{"compound": "amorphous InGaZnO4 cooled from the melt at 270 K/ps", "system": "O atom (bonded to 2 In and 2 Zn; 3.37 Å from the defect) at an O vacancy holding one H (charge +1; as H on metal; the missing O was bonded to 2 In and 1 Zn; nearest metals Zn at 1.9 Å, In at 2.1 Å, In at 2.3 Å, Ga at 3.2 Å and Ga at 3.3 Å)", "method": "LAK on r²SCAN geometries", "remark": "such values missed their lab check; a learned potential made the glass", "¹⁷O QCC (C_Q) [MHz]": 2.72}